Computed values

A W atom (in F4W; bonded to 4 F, and to 2 O of the surface) of the adsorbed product of the step WF5* → WF4* + F* (earlier: WF6 dissociates at its bond to F) on bare monoclinic HfO2(-111) (coverage 0.76 per nm²) was studied in r²SCAN ΔSCF on r²SCAN+rVV10 geometries (remark: not checked against measurements; the product may have lower forms; less sure for a transition metal in a compound), where its initial-state part of the W 4f7/2 shift (relative to W bonded to 6 F in gaseous WF6) equals -2.50 eV.